Calculations on rhombohedral (R3m) InGaZnO4 in which 6.25% of the Ga is replaced by Zr ([Zr] = 7.7×10²⁰ cm⁻³) (ordered uncharged dopants in a crystal with separate gallium and zinc layers, r2SCAN-optimized lattice of the undoped material, spin-orbit effects ignored) with DFT-r2SCAN (remark: not checked against measurements) yield an EF − EC (undoped host with the same number of electrons in jellium) of 1.003 eV.
Calculations on diamond-structure Ge (Fd-3m) in which P replaces 1.56% of the atoms (N_P = 6.8×10²⁰ cm⁻³) (periodic neutral impurities, r2SCAN lattice of the undoped host, spin-orbit coupling neglected, conduction band minimum taken at the L point) with HSE06 on r2SCAN geometries (remark: not checked against measurements) yield a rigid-band EF − E_CBM of the pure host at equal electron concentration of 0.401 eV and a Fermi-level DOS of the undoped crystal in the rigid-band approximation (RBA) at the same electron density n of 4.5e+21 per eV per cm³.
Calculations on 3C-SiC (F-43m) with Bi on 1.56% of the Si sites (7.6×10²⁰ cm⁻³) (periodic array of neutral dopants, at the undoped r2SCAN lattice, no spin-orbit coupling) with HSE06 on r2SCAN geometries (remark: not checked against measurements) yield a rigid-band EF − E_CBM of the pure host at equal electron concentration of 0.431 eV and a Fermi-level DOS of the undoped crystal in the rigid-band approximation (RBA) at the same electron density n of 2.8e+21 per eV per cm³.
Calculations on hexagonal ZnO (P63mc) with Ge substituting for 2.78% of the Zn atoms (1.2×10²¹ cm⁻³) (neutral dopants arranged periodically, fixed undoped r2SCAN cell, without spin-orbit interaction) with DFT-r2SCAN (remark: not checked against measurements) yield an EF − EC (undoped host with the same number of electrons in jellium) of 1.691 eV.
Calculations on Sb-substituted Ge (Fd-3m, dopant site fraction 3.12%, dopant density 1.4×10²¹ cm⁻³) (periodic neutral impurities, r2SCAN lattice of the undoped host, spin-orbit coupling neglected, conduction band minimum taken at the L point) with DFT-r2SCAN (remark: not checked against measurements) yield a rigid-band EF − E_CBM of the pure host at equal electron concentration of 0.530 eV and a Fermi-level DOS of the undoped crystal in the rigid-band approximation (RBA) at the same electron density n of 7.2e+21 per eV per cm³.
With LAK on r2SCAN geometries, we obtain for heavily Te-doped Si3Ge (P-4m2) with 2.08% substitution on the Si sublattice (7.5×10²⁰ cm⁻³) (ordered alloy, periodic array of neutral dopants, site beside 2 Si and 2 Ge, at the undoped r2SCAN lattice, site symmetry mm2, no spin-orbit coupling) (remark: not checked against measurements; another form is close in energy, and other methods may prefer it; the sampled k-points may miss some valleys) an EF − EC (undoped host with the same number of electrons in jellium) of 0.492 eV.
With LAK on r2SCAN geometries, we obtain for In2O3 (Ia-3) with Hf on 6.25% of the In sites (1.9×10²¹ cm⁻³) (periodic array of neutral dopants, site beside 6 O, at the undoped r2SCAN lattice, site symmetry 2, no spin-orbit coupling) (remark: not checked against measurements; another form is close in energy, and other methods may prefer it) an EF − EC (undoped host with the same number of electrons in jellium) of 1.660 eV.
Calculations on Ge (Fd-3m) with Sb on 0.781% of the Ge sites (3.4×10²⁰ cm⁻³) (periodic array of neutral dopants, at the undoped r2SCAN lattice, no spin-orbit coupling, conduction band edge taken at L) with LAK on r2SCAN geometries (remark: not checked against measurements; the sampled k-points may miss some valleys) yield an EF − E_CBM of 0.270 eV.
Calculations on 3C-SiC (F-43m) with Te on 1.56% of the C sites (7.6×10²⁰ cm⁻³) (periodic array of neutral dopants, at the undoped r2SCAN lattice, no spin-orbit coupling) with TASK on r2SCAN geometries (remark: not checked against measurements) yield a rigid-band EF − E_CBM of the pure host at equal electron concentration of 0.688 eV and a Fermi-level DOS of the undoped crystal in the rigid-band approximation (RBA) at the same electron density n of 3.7e+21 per eV per cm³.
With DFT-r2SCAN, we obtain for heavily hydrogen-doped SnO2 (P42/mnm) with 1.04% oxygen-site substitution (5.7×10²⁰ cm⁻³) (neutral dopants arranged periodically, fixed undoped r2SCAN cell, without spin-orbit interaction) (remark: not checked against measurements) an EF − E_CBM of 0.795 eV.
Calculations on diamond-structure Si (Fd-3m) in which Sb replaces 1.85% of the atoms (N_Sb = 9.2×10²⁰ cm⁻³) (neutral dopants arranged periodically, fixed undoped r2SCAN cell, without spin-orbit interaction) with DFT-r2SCAN (remark: not checked against measurements) yield a rigid-band EF − E_CBM of the pure host at equal electron concentration of 0.260 eV and a Fermi-level DOS of the undoped crystal in the rigid-band approximation (RBA) at the same electron density n of 6.4e+21 per eV per cm³.
Calculations on β-Ga2O3:Ti (C2/m) with [Ti] = 3.2×10²¹ cm⁻³ (8.33% of the Ga sites) (neutral dopant in a periodic supercell, site coordinated by 6 O, undoped r2SCAN lattice parameters, without SOC) with DFT-r2SCAN (remark: not checked against measurements; dopant states pin the Fermi level, so the carrier count is an estimate) yield a rigid-band EF − E_CBM of the pure host at equal electron concentration of 0.275 eV and a Fermi-level DOS of the undoped crystal in the rigid-band approximation (RBA) at the same electron density n of 5.6e+20 per eV per cm³.
Calculations on phosphorus-doped 4H-SiC (P6_3mc) with [P_Si] = 7.6×10²⁰ cm⁻³ (1.56% of that sublattice) (neutral dopant in a periodic supercell, quasi-cubic site with 4 C neighbors, undoped r2SCAN lattice parameters, 3m site symmetry, without SOC) with DFT-r2SCAN (remark: not checked against measurements; another form is close in energy, and other methods may prefer it) yield a rigid-band EF − E_CBM of the pure host at equal electron concentration of 0.290 eV and a Fermi-level DOS of the undoped crystal in the rigid-band approximation (RBA) at the same electron density n of 5.7e+21 per eV per cm³.
With DFT-r2SCAN, we obtain for GaN (space group P6_3mc) doped with 9.2×10²⁰ cm⁻³ of Sn replacing 2.08% of the Ga atoms (neutral dopants arranged periodically, fixed undoped r2SCAN cell, without spin-orbit interaction) (remark: not checked against measurements) a rigid-band EF − E_CBM of the pure host at equal electron concentration of 1.173 eV and a Fermi-level DOS of the undoped crystal in the rigid-band approximation (RBA) at the same electron density n of 1.7e+21 per eV per cm³.
Calculations on β-Ga2O3 (C2/m) with W on 8.33% of the Ga sites (3.2×10²¹ cm⁻³) (periodic array of neutral dopants, site beside 6 O, at the undoped r2SCAN lattice, site symmetry m, no spin-orbit coupling) with DFT-r2SCAN (remark: not checked against measurements; dopant states pin the Fermi level, so the carrier count is an estimate) yield an EF − E_CBM of 0.349 eV.
With LAK on r2SCAN geometries, we obtain for diamond-structure Si (Fd-3m) in which Bi replaces 1.56% of the atoms (N_Bi = 7.7×10²⁰ cm⁻³) (neutral dopants arranged periodically, fixed undoped r2SCAN cell, without spin-orbit interaction) (remark: not checked against measurements) an EF − E_CBM of 0.213 eV.
With TASK on r2SCAN geometries, we obtain for F-43m InP with [Si_In] = 1.2×10²¹ cm⁻³ (6.25% of In sites) (ordered neutral dopants, r2SCAN+rVV10 lattice parameters of the pristine host, spin-orbit coupling neglected) (remark: not checked against measurements) a rigid-band EF − E_CBM of the pure host at equal electron concentration of 0.859 eV and a Fermi-level DOS of the undoped crystal in the rigid-band approximation (RBA) at the same electron density n of 6e+21 per eV per cm³.
Calculations on heavily Bi-doped Si3Ge (P-4m2) with 2.08% substitution on the Ge sublattice (2.5×10²⁰ cm⁻³) (ordered-alloy model without spin-orbit coupling, periodic arrangement of neutral dopant atoms, undoped bulk r2SCAN cell dimensions) with DFT-r2SCAN (remark: not checked against measurements; the sampled k-points may miss some valleys) yield an EF − EC (undoped host with the same number of electrons in jellium) of 0.252 eV.
With LAK on r2SCAN geometries, we obtain for Si3Ge (P-4m2) with P on 6.25% of the Ge sites (7.5×10²⁰ cm⁻³) (ordered alloy, periodic array of neutral dopants, at the undoped r2SCAN lattice, no spin-orbit coupling) (remark: not checked against measurements; the sampled k-points may miss some valleys) an EF − E_CBM of 0.372 eV.
With TASK on r2SCAN geometries, we obtain for P-4m2 Si3Ge with 2.08% of the Si atoms replaced by P (7.5×10²⁰ cm⁻³) (ordered alloy, periodic array of neutral dopants, site beside 4 Si, at the undoped r2SCAN lattice, site symmetry -42m, no spin-orbit coupling) (remark: not checked against measurements; another form is close in energy, and other methods may prefer it; the sampled k-points may miss some valleys) an EF − EC (undoped host with the same number of electrons in jellium) of 0.466 eV.
Calculations on β-Ga2O3 (C2/m) with Ta on 4.17% of the Ga sites (1.6×10²¹ cm⁻³) (periodic array of neutral dopants, site beside 6 O, at the undoped r2SCAN lattice, no spin-orbit coupling) with TASK on r2SCAN geometries (remark: not checked against measurements; the band is ill-defined, so it's taken as rigid; dopant states pin the Fermi level, so the carrier count is an estimate) yield an EF − E_CBM of 1.088 eV.
With LAK on r2SCAN geometries, we obtain for 3C-SiC (F-43m) with Bi on 3.7% of the Si sites (1.8×10²¹ cm⁻³) (periodic array of neutral dopants, at the undoped r2SCAN lattice, no spin-orbit coupling) (remark: not checked against measurements) a rigid-band EF − E_CBM of the pure host at equal electron concentration of 0.694 eV and a Fermi-level DOS of the undoped crystal in the rigid-band approximation (RBA) at the same electron density n of 4.4e+21 per eV per cm³.
With DFT-r2SCAN, we obtain for ZnO (P63mc) with Lu on 6.25% of the Zn sites (2.6×10²¹ cm⁻³) (periodic array of neutral dopants, at the undoped r2SCAN lattice, no spin-orbit coupling) (remark: not checked against measurements) an EF − E_CBM of 1.740 eV.
Calculations on heavily arsenic-doped 3C-SiC (F-43m, doping concentration 1.5×10²¹ cm⁻³, 3.12% C-site substitution) (neutral dopants arranged periodically, fixed undoped r2SCAN cell, without spin-orbit interaction) with DFT-r2SCAN (remark: not checked against measurements) yield a rigid-band EF − E_CBM of the pure host at equal electron concentration of 0.643 eV and a Fermi-level DOS of the undoped crystal in the rigid-band approximation (RBA) at the same electron density n of 4e+21 per eV per cm³.
With TASK on r2SCAN geometries, we obtain for heavily tellurium-doped 3C-SiC (F-43m) with 1.56% silicon-site substitution (7.6×10²⁰ cm⁻³) (neutral dopants arranged periodically, fixed undoped r2SCAN cell, without spin-orbit interaction) (remark: not checked against measurements) an EF − E_CBM of 0.653 eV.
Calculations on rhombohedral (R3m) InGaZnO4 in which 6.25% of the In is replaced by Si ([Si] = 7.7×10²⁰ cm⁻³) (ordered uncharged dopants in a crystal with separate gallium and zinc layers, r2SCAN-optimized lattice of the undoped material, spin-orbit effects ignored) with LAK on r2SCAN geometries (remark: not checked against measurements) yield an EF − EC (undoped host with the same number of electrons in jellium) of 0.973 eV.
Calculations on Cl-doped β-Ga2O3 (C2/m, 1.11% of O sites substituted, 6.3×10²⁰ cm⁻³) (periodic array of neutral dopants, site beside 3 Ga (1 of them tetrahedral), at the undoped r2SCAN lattice, no spin-orbit coupling) with LAK on r2SCAN geometries (remark: not checked against measurements) yield a rigid-band EF − E_CBM of the pure host at equal electron concentration of 0.820 eV and a Fermi-level DOS of the undoped crystal in the rigid-band approximation (RBA) at the same electron density n of 1.4e+21 per eV per cm³.
Calculations on InGaZnO4:Si (R3m, 11.1% substitution on the Ga site, [Si] = 1.4×10²¹ cm⁻³) (ordered uncharged dopants in a crystal with separate gallium and zinc layers, r2SCAN-optimized lattice of the undoped material, spin-orbit effects ignored) with HSE06 on r2SCAN geometries (remark: not checked against measurements) yield an EF − E_CBM of 1.359 eV.
With LAK on r2SCAN geometries, we obtain for heavily hydrogen-doped SnO2 (P42/mnm) with 1.56% oxygen-site substitution (8.6×10²⁰ cm⁻³) (neutral dopants arranged periodically, fixed undoped r2SCAN cell, without spin-orbit interaction) (remark: not checked against measurements; the Fermi level is uncertain) an EF − E_CBM of 0.894 eV.
Calculations on diamond-structure Si (Fd-3m) in which As replaces 1.85% of the atoms (N_As = 9.2×10²⁰ cm⁻³) (neutral dopants arranged periodically, fixed undoped r2SCAN cell, without spin-orbit interaction) with LAK on r2SCAN geometries (remark: not checked against measurements) yield an EF − EC (undoped host with the same number of electrons in jellium) of 0.255 eV.
With DFT-r2SCAN, we obtain for β-Ga2O3:Si (C2/m) with [Si] = 3.2×10²¹ cm⁻³ (8.33% of the Ga sites) (neutral dopant in a periodic supercell, site coordinated by 4 O, undoped r2SCAN lattice parameters, without SOC) (remark: not checked against measurements) an EF − EC (undoped host with the same number of electrons in jellium) of 1.909 eV.
With DFT-r2SCAN, we obtain for SiGe (space group F-43m) doped with 3.7×10²⁰ cm⁻³ Sb occupying 1.56% of the Ge sublattice (ordered-alloy model without spin-orbit coupling, periodic arrangement of neutral dopant atoms, undoped bulk r2SCAN cell dimensions) (remark: not checked against measurements) an EF − EC (undoped host with the same number of electrons in jellium) of 0.150 eV.